Ag3RuCl8 (space group C222, no. 21) by r2SCAN+rVV10 → first-neighbor distance r(Ru–Cl) 2.33 Å, first-neighbor distance r(Ag–Cl) 2.49 Å
YFe4Si (space group Cmmm, no. 65) by r²SCAN → yttrium electric field gradient (V_zz) -9.33 ×10²¹ V/m², η_Q(Y) 0.77, silicon electric field gradient (V_zz) 2.40 ×10²¹ V/m², η_Q(Si) 0.32
Mg2ZrIn4Sn (space group I4/mmm, no. 139) by r²SCAN → ε″ (interband, 0.5 eV) 74, ε″ (interband, 0.75 eV) 70, ε″ (interband, 1 eV) 67, ε″ (interband, 1.25 eV) 51, ε″ (interband, 1.5 eV) 38, ε″ (interband, 2 eV) 36
BaRuZn2Ga (space group P4/mmm, no. 123) by r²SCAN → mean atomic volume 23.0 A^3/atom